Computed values

SCAN predicts that HfZrN in Pm has a density of states within about 0.4 eV of the Fermi level of 0.430 states/eV per atom.